We ran r²SCAN + Landauer transport on the TiN(111)/Al(111) contact (Ti-terminated rock-salt TiN, fcc Al) (layers bottom-up, max. strain 3%, close-packed directions parallel) (remark: this method missed its lab check on sharp joins of pure metals; an idealized interface) and found that its areal resistance is 2.51 fΩ m², its average interface reflection coefficient for electrons coming from the TiN below is 76.7 %, its average probability that an electron coming from the upper Al is reflected is 76.5 % and its Landauer G/A is 0.3053 ×10¹⁵ S/m². We ran r²SCAN + Landauer transport on the L12 Al3Sc(111) / 6 atomic planes of rock-salt TiN(001) / L12 Al3Sc(111) junction (bottom → top, 3:10:3 in-plane cells, strain ε_max = 2.3%, 0° between close-packed rows, aligned leads) (remark: this method missed its lab check on sharp joins of pure metals; an idealized interface) and found that its areal resistance is 4.57 fΩ m², its 1 − T̄ (T̄ = mean electron transmission probability) is 71.2 % and its Landauer G/A is 0.1559 ×10¹⁵ S/m². We ran LAK + Landauer transport on the fcc Cu(111) / 2 atomic planes of hcp Ru(0001) / fcc Cu(111) junction (listed from the bottom up, matched at 13:12:13 surface cells, strained by up to 1.8%, each crystal's close-packed rows turned from the last one's by 16° then 16°, the two leads aligned) (remark: the same calculation in r2SCAN missed its lab check on sharp joins of pure metals; an idealized interface) and found that its areal resistance is 0.463 fΩ m², its 1 − T̄ (T̄ = mean electron transmission probability) is 34.0 % and its Landauer G/A is 0.7347 ×10¹⁵ S/m². When the (31-44) twin boundary in hcp Hf is calculated with LAK + Landauer transport (remark: the same calculation in r2SCAN missed its lab check), the areal resistance is 2.40 fΩ m², the 1 − T̄ (T̄ = mean electron transmission probability) is 55.2 % and the Landauer G/A is 0.2306 ×10¹⁵ S/m². We ran PBEsol+SOC + Landauer transport on the bcc W(001) / 4 atomic planes of rock-salt TiN(001) / bcc W(001) junction (layers bottom-up, max. strain 2.9%, close-packed directions parallel) (remark: the same calculation in r2SCAN missed its lab check on sharp joins of pure metals; an idealized interface) and found that its areal resistance is 6.64 fΩ m², its 1 − T̄ (T̄ = mean electron transmission probability) is 85.2 % and its Landauer G/A is 0.1284 ×10¹⁵ S/m². When the interface between two C49 ZrSi2(001) slabs with 7.3 interfacial Cl atoms per nm² (sequence from the lowest layer up, close-packed atomic rows parallel to each other) is calculated with PBEsol + Landauer transport (remark: the same calculation in r2SCAN missed its lab check on sharp joins of pure metals; an idealized interface; may not be converged; a lower structure may exist), the areal resistance is 14.2 fΩ m², the 1 − T̄ (T̄ = mean electron transmission probability) is 84.4 % and the Landauer G/A is 0.05958 ×10¹⁵ S/m². We ran PBEsol + Landauer transport on the Σ5 (110)/(7-10)[001] asymmetric tilt grain boundary in bcc Ta (remark: the same calculation in r2SCAN missed its lab check; may depend on the cell's size) and found that its areal resistance is 0.767 fΩ m², its 1 − T̄ for electrons incident from the (110) grain (T̄ = mean transmission probability) is 57.1 %, its 1 − T̄ for electrons incident from the (7-10) grain (T̄ = mean transmission probability) is 58.5 % and its Landauer G/A is 0.7541 ×10¹⁵ S/m². When the Σ3 asymmetric tilt grain boundary in face-centred cubic iridium that joins an (33-1) plane to an (1 1 13) plane about the [1-10] tilt axis is calculated with PBEsol + Landauer transport (remark: the same calculation in r2SCAN missed its lab check), the areal resistance is 0.396 fΩ m², the 1 − T̄ for electrons incident from the (33-1) grain (T̄ = mean transmission probability) is 43.9 %, the 1 − T̄ for electrons incident from the (1 1 13) grain (T̄ = mean transmission probability) is 45.0 % and the Landauer G/A is 1.122 ×10¹⁵ S/m². We ran LAK + Landauer transport on the CsCl-type RuAl(110) / L12 Al3Sc(111) junction (stack given from the bottom upwards, 12:5 matched surface cells, coherency strain up to 1.6%, azimuthal misorientation 19° between successive crystals' close-packed rows) (remark: the same calculation in r2SCAN missed its lab check on sharp joins of pure metals; an idealized interface) and found that its areal resistance is 2.05 fΩ m², its average interface reflection coefficient for electrons coming from the RuAl below is 77.9 %, its ⟨R⟩ from the top Al3Sc side is 44.7 % and its Landauer G/A is 0.2988 ×10¹⁵ S/m². We ran r²SCAN + Landauer transport on the Cu/Cu via interface, fcc (111) on both sides, with 3 Si atoms/nm² at the interface (layers listed bottom-up, with close-packed rows aligned and the two leads in twin orientation) (remark: this method missed its lab check on sharp joins of pure metals; an idealized interface) and found that its areal resistance is 0.135 fΩ m², its 1 − T̄ (T̄ = mean electron transmission probability) is 13.1 % and its Landauer G/A is 0.9698 ×10¹⁵ S/m². When the asymmetric 45.0° grain boundary (4 -4 1)/(-1 -14 10) (Σ99) in fluorite CoSi2 is calculated with LAK + Landauer transport (remark: the same calculation in r2SCAN missed its lab check on pure metals' clean boundaries), the areal resistance is 2.34 fΩ m², the 1 − T̄ for electrons incident from the (4 -4 1) grain (T̄ = mean transmission probability) is 65.1 %, the 1 − T̄ for electrons incident from the (-1 -14 10) grain (T̄ = mean transmission probability) is 64.9 % and the Landauer G/A is 0.2777 ×10¹⁵ S/m². When the D023 Al3Zr(114) / 2.6 O atoms per nm² / D023 Al3Zr(114) junction (listed from the bottom up, close-packed rows parallel, the two leads aligned) is calculated with LAK + Landauer transport (remark: the same calculation in r2SCAN missed its lab check on sharp joins of pure metals; an idealized interface), the areal resistance is 1.37 fΩ m², the 1 − T̄ (T̄ = mean electron transmission probability) is 34.3 % and the Landauer G/A is 0.2499 ×10¹⁵ S/m². We ran PBEsol + Landauer transport on the Σ33 (714)[11-2] symmetric tilt grain boundary in CsCl-type RhAl (remark: the same calculation in r2SCAN missed its lab check on pure metals' clean boundaries) and found that its areal resistance is 3.51 fΩ m², its 1 − T̄ (T̄ = mean electron transmission probability) is 60.7 % and its Landauer G/A is 0.1729 ×10¹⁵ S/m². When the hcp Ru(0001) / one sheet of 2H-MoS2 / hcp Ru(0001) junction (layers listed bottom up, coincidence at 4:3:4 surface cells, strain ≤ 1%, successive twists 30° then 30° between close-packed directions, zigzag direction for the 2D sheet) is calculated with r²SCAN + Landauer transport (remark: this method missed its lab check on sharp joins of pure metals; an idealized interface), the areal resistance is 1.93 fΩ m², the 1 − T̄ (T̄ = mean electron transmission probability) is 76.5 % and the Landauer G/A is 0.3965 ×10¹⁵ S/m². We ran r²SCAN + Landauer transport on the (32-51) twinning boundary in Ru (hcp) (remark: this method missed its lab check) and found that its areal resistance is 0.517 fΩ m², its 1 − T̄ (T̄ = mean electron transmission probability) is 43.6 % and its Landauer G/A is 0.8435 ×10¹⁵ S/m². When the Σ9 (114)[1-10] symmetric tilt grain boundary in fcc Al is calculated with LAK + Landauer transport (remark: the same calculation in r2SCAN missed its lab check), the areal resistance is 0.341 fΩ m², the 1 − T̄ (T̄ = mean electron transmission probability) is 32.6 % and the Landauer G/A is 0.9579 ×10¹⁵ S/m². When the asymmetric 52.2° grain boundary (3 -4 0)/(2 -11 10) (Σ75) in CsCl-type OsAl is calculated with PBEsol + Landauer transport (remark: the same calculation in r2SCAN missed its lab check on pure metals' clean boundaries; may not be converged), the areal resistance is 1.24 fΩ m², the 1 − T̄ for electrons incident from the (3 -4 0) grain (T̄ = mean transmission probability) is 62.9 %, the 1 − T̄ for electrons incident from the (2 -11 10) grain (T̄ = mean transmission probability) is 63.2 % and the Landauer G/A is 0.5072 ×10¹⁵ S/m². We ran r²SCAN + Landauer transport on the (32-51) twin interface in WC-type MoP (remark: this method missed its lab check on pure metals' clean boundaries) and found that its areal resistance is 2.86 fΩ m², its 1 − T̄ (T̄ = mean electron transmission probability) is 63.6 % and its Landauer G/A is 0.2220 ×10¹⁵ S/m². We ran PBEsol + Landauer transport on the asymmetric 43.2° grain boundary (5 -8 4)/(-10 -2 1) (Σ35) in CsCl-type RuAl (remark: the same calculation in r2SCAN missed its lab check on pure metals' clean boundaries; a form of nearly equal energy has another resistance) and found that its areal resistance is 1.41 fΩ m², its 1 − T̄ for electrons incident from the (5 -8 4) grain (T̄ = mean transmission probability) is 66.3 %, its 1 − T̄ for electrons incident from the (-10 -2 1) grain (T̄ = mean transmission probability) is 64.2 % and its Landauer G/A is 0.4622 ×10¹⁵ S/m². We ran PBEsol + Landauer transport on the MnP-type NiSi(010) / 4 atomic planes of rock-salt TiN(001) / MnP-type NiSi(010) junction (listed from the bottom up, matched at 5:16:5 surface cells, strained by up to 3%, each crystal's close-packed rows turned from the last one's by 3° then 3°) (remark: the same calculation in r2SCAN missed its lab check on sharp joins of pure metals; an idealized interface; a lower structure may exist) and found that its areal resistance is 3.62 fΩ m², its 1 − T̄ (T̄ = mean electron transmission probability) is 67.6 % and its Landauer G/A is 0.1867 ×10¹⁵ S/m². When the [1-100] symmetric tilt grain boundary with boundary plane (11-27) in hcp Zr is calculated with PBEsol + Landauer transport (remark: the same calculation in r2SCAN missed its lab check; may depend on the cell's size), the areal resistance is 3.18 fΩ m², the 1 − T̄ (T̄ = mean electron transmission probability) is 66.6 % and the Landauer G/A is 0.2095 ×10¹⁵ S/m². When the Mo2N (fcc metal with ordered N in half of its octahedral holes)(001) / bcc W(110) junction (stack given from the bottom upwards, 3:8 matched surface cells, coherency strain up to 2.7%, azimuthal misorientation 8° between successive crystals' close-packed rows) is calculated with r²SCAN + Landauer transport (remark: this method missed its lab check on sharp joins of pure metals; an idealized interface; may not be converged; it has moments that may be an artifact), the areal resistance is 2.44 fΩ m², the average interface reflection coefficient for electrons coming from the Mo2N below is 66.4 %, the average probability that an electron coming from the upper W is reflected is 67.1 % and the Landauer G/A is 0.2731 ×10¹⁵ S/m². When the Mo-terminated A15 Mo3Al(001) / 2.7 O atoms per nm² / AlMo2-terminated A15 Mo3Al(001) junction (sequence from the lowest layer up, close-packed atomic rows parallel to each other) is calculated with PBEsol + Landauer transport (remark: the same calculation in r2SCAN missed its lab check on sharp joins of pure metals; an idealized interface), the areal resistance is 1.32 fΩ m², the 1 − T̄ (T̄ = mean electron transmission probability) is 42.3 % and the Landauer G/A is 0.3206 ×10¹⁵ S/m². We ran r²SCAN + Landauer transport on the bcc Mo(110) / 44.3 O atoms per nm² / bcc W(110) junction (layers bottom-up, max. strain 0.3%, close-packed directions parallel) (remark: this method missed its lab check on sharp joins of pure metals; an idealized interface; a lower structure may exist) and found that its areal resistance is 24.6 fΩ m², its mean electron reflectivity seen from the lower Mo is 96.6 %, its average probability that an electron coming from the upper W is reflected is 95.2 % and its Landauer G/A is 0.03898 ×10¹⁵ S/m². We ran PBEsol+SOC + Landauer transport on the N-terminated rock-salt TaN(111) / C11b MoSi2(110) junction (stack given from the bottom upwards, 7:3 matched surface cells, coherency strain up to 2.6%, azimuthal misorientation 19° between successive crystals' close-packed rows) (remark: the same calculation in r2SCAN missed its lab check on sharp joins of pure metals; an idealized interface; sensitive to the cell, as the crystal has few channels) and found that its areal resistance is 20.6 fΩ m², its average interface reflection coefficient for electrons coming from the TaN below is 97.4 %, its ⟨R⟩ from the top MoSi2 side is 67.7 % and its Landauer G/A is 0.04015 ×10¹⁵ S/m². We ran LAK + Landauer transport on the bcc W(110)/N (7 atoms/nm²)/bcc W(110) interface (sequence from the lowest layer up, close-packed atomic rows parallel to each other) (remark: the same calculation in r2SCAN missed its lab check on sharp joins of pure metals; an idealized interface) and found that its areal resistance is 1.08 fΩ m², its 1 − T̄ (T̄ = mean electron transmission probability) is 42.9 % and its Landauer G/A is 0.3974 ×10¹⁵ S/m². We ran LAK + Landauer transport on the Σ17(410) coincidence site lattice boundary between fcc rhodium grains tilted symmetrically about [001] (remark: the same calculation in r2SCAN missed its lab check) and found that its areal resistance is 0.393 fΩ m², its 1 − T̄ (T̄ = mean electron transmission probability) is 48.4 % and its Landauer G/A is 1.232 ×10¹⁵ S/m². We ran PBEsol + Landauer transport on the Σ17 (530)[001] symmetric tilt grain boundary in C11b MoSi2 (remark: the same calculation in r2SCAN missed its lab check on pure metals' clean boundaries; sensitive to the cell, as the crystal has few channels) and found that its areal resistance is 9.42 fΩ m², its 1 − T̄ (T̄ = mean electron transmission probability) is 53.3 % and its Landauer G/A is 0.05656 ×10¹⁵ S/m². When the bcc W(110) / one sheet of graphene / bcc W(110) junction (layers listed bottom up, coincidence at 8:11:8 surface cells, strain ≤ 2%, successive twists 11° then 11° between close-packed directions, zigzag direction for the 2D sheet) is calculated with PBEsol + Landauer transport (remark: the same calculation in r2SCAN missed its lab check on sharp joins of pure metals; an idealized interface; a layer is distorted or partly rebuilt), the areal resistance is 2.51 fΩ m², the 1 − T̄ (T̄ = mean electron transmission probability) is 69.3 % and the Landauer G/A is 0.2763 ×10¹⁵ S/m². When the θ-CuAl2(110)/C (3.3 nm⁻²)/θ-CuAl2(110) junction with Al termination below and Al2 termination above (sequence from the lowest layer up, close-packed atomic rows parallel to each other) is calculated with r²SCAN + Landauer transport (remark: this method missed its lab check on sharp joins of pure metals; an idealized interface), the areal resistance is 0.791 fΩ m², the 1 − T̄ (T̄ = mean electron transmission probability) is 41.4 % and the Landauer G/A is 0.5242 ×10¹⁵ S/m². When the Σ3 (110) twist grain boundary in rock-salt TiN is calculated with LAK + Landauer transport (remark: the same calculation in r2SCAN missed its lab check on pure metals' clean boundaries), the areal resistance is 2.78 fΩ m², the 1 − T̄ (T̄ = mean electron transmission probability) is 77.8 % and the Landauer G/A is 0.2799 ×10¹⁵ S/m². We ran PBEsol + Landauer transport on the Σ57 (227)[1-10] symmetric tilt grain boundary in CsCl-type IrAl (remark: the same calculation in r2SCAN missed its lab check on pure metals' clean boundaries; may not be converged) and found that its areal resistance is 6.82 fΩ m², its 1 − T̄ (T̄ = mean electron transmission probability) is 69.3 % and its Landauer G/A is 0.1015 ×10¹⁵ S/m².